Al6 As1 P4 Sb1 (space group #8)
functional: PBE
E_form: -0.48 eV per atom